When In2SrCl2Br2 [C2/m, #12] is calculated with rVV10, the formation energy from the elements is -1.63 eV/atom.